Calculated properties

[LDA] MgCd2ZnSe4 (P-42m): calculated minimum direct energy gap = 0.890 eV
[DD-r²SCANH] ZrSn2S3Se3 (P3m1), (0001) in-plane biaxial strain of -0.5%: calculated minimum direct energy gap = 1.832 eV